Calculated properties

TlCaBr₃ (thallium calcium bromide) (space group Pm3̄m), fixed CsCaBr₃ cell / DFT (LDA) / m_e* 0.48 m_0
ordered Sn₀.₇₅Si₀.₂₅O₂ (space group C2/m) / GW (G0W0@PBE) / calculated minimum direct band gap 3.095 eV